ωB97M-V//ωB97X-D3(BJ) predicts that electron-impact ion-pair formation from gas-phase CuCl(N2) producing CuCl⁻ and N2⁺ (remark: not checked against measurements) has a 0 K thermochemical threshold energy of 15.62 eV.
harmonic transition-state theory on optB88-vdW//rev-vdW-DF2 gives the reaction Ni(Me-amd)2* → Ni(Me-amd)* + Me-amd* on Ni/Si-terminated NiSi(111) (Me-amd: N,N'-dimethylacetamidinate) (remark: the same calculation in rev-vdW-DF2 missed its lab check on barriers) a log10 of the forward rate constant in s⁻¹ at 200 °C of 10.6, a log10 of the forward rate constant in s⁻¹ at 300 °C of 11.0, a log10 of the forward rate constant in s⁻¹ at 400 °C of 11.3, a log10 of the backward rate constant in site⁻¹ s⁻¹ at 300 °C and unit coverages of 0.5 and a log10 of the reaction probability per incident gas molecule at 300 °C of 0.0.
transition-state theory on r2SCAN+rVV10 predicts that the reaction O-H* + SiH3Cl → O-SiH3* + HCl on amorphous Si2N2O slab bearing NH2 (1.7 nm⁻²), OH (3.4 nm⁻²) and NH (3.4 nm⁻²) (at a gas pressure of 10 Pa, in a 1.18 nm² simulation cell) (remark: this method missed its lab check on sticking probabilities; its edge-sharing tetrahedra may be unusually reactive; one patch of a glass that a learned potential made; the slab has a lower form; with estimated vibrations) has a log10 of the site-normalised net rate (s⁻¹) at 150 °C, parallel reactions not considered of -3.2, a log10 of the site-normalised net rate (s⁻¹) at 250 °C, parallel reactions not considered of -2.5, a log10 of the site-normalised net rate (s⁻¹) at 350 °C, parallel reactions not considered of -2.1 and a log10 of the site-normalised net rate (s⁻¹) at 450 °C, parallel reactions not considered of -1.7.
HSE06 predicts that incorporated water (one molecule, as H2O or two hydroxyls) in amorphous In-Ga-Zn-O with [In]:[Ga]:[Zn] = 10:1:1 (at a site beside a void where it rests at charge 0 as two hydroxyls, with O bonded to In at 2.12 Å, In at 2.14 Å, and O bonded to In at 2.12 Å, In at 2.18 Å, Fermi level at the conduction band minimum, against water vapour) (remark: a learned potential made the glass; not checked against measurements, and a related check on crystals missed; without dispersion; one site in one model) has an energy of formation for charge state 0 of -1.20 eV.
scalar-relativistic r2SCAN gives a free pair of neutral carbon and niobium atoms (stationary Nb atom bombarded by C at the stated lab energy, classical treatment, repulsive wall only, lowest state found) (remark: not checked against measurements) a nuclear stopping cross section per target atom at a projectile energy of 113 eV of 55.4 eV Å², a nuclear stopping cross section per target atom at a projectile energy of 339 eV of 99.1 eV Å², a nuclear stopping cross section per target atom at a projectile energy of 1129 eV of 154 eV Å² and a nuclear stopping cross section per target atom at a projectile energy of 3388 eV of 201 eV Å².
r2SCAN ΔSCF on r2SCAN+rVV10 geometries predicts that a C atom (bonded to 3 H and C; one of 4 alike) of intact adsorbed SiH3(NiPr2) on bare Cu(111) (coverage 1.14 per nm²) (remark: not checked against measurements; at best metastable, as a reacted form is lower) has a C 1s BE shift due to initial-state effects (reference: C attached to 3 H and one other C in an isolated SiH3(NiPr2) molecule, after addition of the work function of the surface without adsorbate) of 1.00 eV.
r2SCAN gives W on Nb's site in NbN (P-6m2) (rich limits set by the pure elements or spontaneous vacancies, ignoring other compounds) (remark: not checked against measurements) a solution energy of W under Nb-rich conditions, relative to bulk W of 1.50 eV and a solution energy of W under N-rich conditions, relative to bulk W of -1.15 eV.
RPBE//rev-vdW-DF2 predicts that the step from cyclo[CCHCHCHCHCH]* and O* (initial state) to cyclo[CCCHCHCHCH]* and OH* (final state) on the Ru(0001) facet (remark: not checked against measurements) has a ΔEr (each adsorbed species calculated separately) of 0.58 eV.